- zincblende ZnTe, potassium on the zinc site: r2SCAN+rVV10 net atomic charge of K from Bader analysis, defect charge state +1 0.76 e, net atomic charge of K from Bader analysis, defect charge state -1 0.70 e